{"formula": "Al3Au2RhZr2Hf", "sg": "Amm2", "xc": "DFT (r2SCAN)", "ηQ(Hf)": 0.56}